Computed values

With DFT (PBEsol), we obtain for a neutral Fe antisite on the Ga site (FeGa) in Fe-Ga compound FeGa$_4$ [Im$\bar{3}$m] (25-atom cell, Fe-rich) a ΔE$_f$ of 0.2 eV. With DFT (PBEsol), we obtain for a neutral Ta antisite on the Al site (TaAl) (next to 5 Al, 8 Fe and 1 Ta) in Ta-Fe-Al compound TaFe$_4$Al$_3$ [P4/mmm] (32-atom cell, from the pure elements) a ΔE$_f$ of -0.2 eV. Calculations on a neutral N antisite on the Cl site (NCl) in H$_6$CoN$_2$Cl$_2$ [Imma] (44-atom cell, from the pure elements) with PET-OMat-S (machine-learned potential) yield a ΔE$_f$ of 2.9 eV. With r2SCAN+rVV10+SOC, we obtain for a neutral Mg vacancy (VMg) in Mg-Hf-Al compound MgHfAl$_2$ [P4/mmm] (32-atom cell, from the pure elements) (remark: doubtful) a ΔE$_f$ of 1.3 eV. Calculations on a neutral Cd antisite on the Mg site (CdMg) (next to 3 S and 1 Se) in Mg$_3$Cd$_3$S$_2$Se$_4$ [P3m1] (36-atom cell, from the pure elements) with DFT (LDA) (remark: doubtful: it includes the strain energy of another functional's geometry) yield a ΔE$_f$ of 1.4 eV. With GAM, we obtain for a neutral Ag vacancy (VAg) (site 3 of 5) in Pd-Au-Ag-Sn compound PdAu$_3$Ag$_5$Sn$_3$ [P3m1] (48-atom cell, from the pure elements) (remark: doubtful: it includes the strain energy of another functional's geometry) a ΔE$_f$ of 1.0 eV. Calculations on a neutral Cr antisite on the Sr site (CrSr) in strontium chromium fluoride SrCrF$_4$ [I4/mcm] (24-atom cell, from the pure elements) with hybrid DFT (HSE06) yield a ΔE$_f$ of 5.0 eV. With DFT (PBEsol), we obtain for a neutral Bi vacancy (VBi) (site 1 of 3) in La-Rh-Ag-Bi compound La$_2$RhAgBi$_4$ [P$\bar{4}$m2] (32-atom cell, from the pure elements) (remark: doubtful: the cell's symmetry or starting geometry may have kept it from a lower structure) a ΔE$_f$ of 1.3 eV. With SevenNet-0 (machine-learned potential), we obtain for a neutral Zn vacancy (VZn) (site 1 of 3) in Cd$_2$Zn$_3$SSe$_4$ [R3m] (30-atom cell, from the pure elements) a ΔE$_f$ of 2.7 eV. With PET-MAD-S 1.6 (machine-learned potential), we obtain for a neutral Pd vacancy (4-fold site) in La2Pd3TiGe4 [P-4m2] (30-atom cell, from the pure elements) a ΔE$_f$ of 2.4 eV. Calculations on a neutral Mo vacancy (Vac$_{\mathrm{Mo}}$) in V-Mo compound VMo [Fd$\bar{3}$m] (32-atom cell, V-rich) with DFT (PBEsol) yield a ΔE$_f$ of 3.6 eV. With DFT (r2SCAN), we obtain for a neutral Sn-on-Si antisite (site 2 of 7) in GeSi7C7Sn [Cm] (48-atom cell, from the pure elements) a ΔE$_f$ of 2.7 eV.